First-principles data

We ran r2SCAN with HSE06 band edges on the point defect F$_{\mathrm{O}}$ in orthorhombic Ba$_3$SrO$_4$ (Cmmm, #65) (Wyckoff 4i, at 0 0.26 0 in direct coordinates) (remark: further charges may be stable) and found that its transition level above valence band (+1/0) is 3.40 eV and its transition level below conduction band (+1/0) is 0.00 eV.
We ran r2SCAN with HSE06 band edges on Ca vacancy in Ca4Nb2O9 (P21/c) (site 4e at 0.41 0.05 0.16) (remark: By its imaginary polar vibration the perfect crystal would distort at 0 K, and these numbers are for the undistorted form) and found that its transition level above valence band (-1/-2) is 1.47 eV and its transition level below conduction band (-1/-2) is 3.13 eV.
We ran r2SCAN with HSE06 band edges on Sr on Ag's site in Ag2MgSiSe3S (Cm) and found that its transition level above valence band (+1/0) is 1.86 eV and its transition level below conduction band (+1/0) is 0.04 eV.
As measured, GaN (P63mc) has a defect level below the conduction band of 39 meV (for O, donor, N site, low concentration limit) and a defect level below the conduction band of 33.2 meV (for O, donor, N site, residual impurity, freestanding GaN substrate, magneto-optics and two-electron photoluminescence). We ran r2SCAN with HSE06 band edges on the point defect O$_{\mathrm{N}}$ in α-gallium mononitride (remark: further charges may be stable) and found that its transition level above valence band (+1/0) is 3.17 eV and its transition level below conduction band (+1/0) is 0.03 eV.
When the point defect Sm$_{\mathrm{Hf}}$ in tetragonal Hf$_3$SiO$_8$ (I$\bar{4}$2m, #121) (site 2a: 0 0 0) is calculated with hybrid DFT (HSE06) (remark: 4f levels left out), the transition level above valence band (+1/0) is 0.63 eV, the transition level below conduction band (+1/0) is 5.69 eV, the transition level above valence band (0/-1) is 0.74 eV and the transition level below conduction band (0/-1) is 5.58 eV.
We ran DD-RSH-CAM on the point defect V$_{\mathrm{O}}$ in triclinic In$_4$Sn$_3$O$_{12}$ (P1, #1) (site 1a: 0.57 0.1 0.46) (remark: further charges may be stable) and found that its transition level above valence band (+2/+1) is 3.72 eV, its transition level below conduction band (+2/+1) is 0.04 eV, its transition level above valence band (+1/0) is 3.76 eV and its transition level below conduction band (+1/0) is 0.00 eV.
We ran r2SCAN with HSE06 band edges on the point defect N$_{\mathrm{O}}$ in triclinic bismuth orthoniobate (P$\bar{1}$, #2) (Wyckoff 2i, at 0.42 0.45 0.23 in direct coordinates) and found that its transition level above valence band (+3/+2) is 0.67 eV and its transition level below conduction band (+3/+2) is 3.18 eV.
When the point defect V$_{\mathrm{O}}$ in monoclinic Sr$_2$Bi$_2$O$_2$S$_3$ (C2/m, #12) is calculated with r2SCAN with HSE06 band edges, the transition level above valence band (+2/0) is 0.97 eV and the transition level below conduction band (+2/0) is 1.11 eV.
When a nearest-neighbor Ca$_{\mathrm{Hf}}$–N$_{\mathrm{O}}$ pair in monoclinic hafnium(IV) oxide is calculated with hybrid DFT (HSE06) (remark: the host may rearrange around Ca_Hf–N_O(+5); Ca_Hf–N_O(+5) may not be converged; the host may rearrange around Ca_Hf–N_O(+4); Ca_Hf–N_O(+4) may not be converged), the transition level above valence band (+5/+4) is 0.19 eV and the transition level below conduction band (+5/+4) is 5.50 eV.
When the point defect Ge$_{\mathrm{As}}$ in monoclinic As$_2$SeS$_2$ (P2$_1$/c, #14) (4e site (0.29, 0.67, 0.98)) is calculated with hybrid DFT (HSE06), the transition level above valence band (+1/0) is 0.44 eV, the transition level below conduction band (+1/0) is 1.36 eV, the transition level above valence band (0/-1) is 0.74 eV and the transition level below conduction band (0/-1) is 1.06 eV.
When interstitial H next to interstitial H in cubic Y2O3 (Ia-3) is calculated with DFT (r2SCAN), the transition level above valence band (+2/0) is 2.31 eV and the transition level above valence band (0/-2) is 3.06 eV.
When the point defect Ge$_{\mathrm{P}}$ in orthorhombic ZnSnP$_{14}$ (Pnma, #62) (crystallographic site 8d, x/a = 0.02, y/b = 0.58, z/c = 0.85) is calculated with r2SCAN with HSE06 band edges (remark: further charges may be stable), the transition level above valence band (0/-1) is 0.56 eV and the transition level below conduction band (0/-1) is 1.33 eV.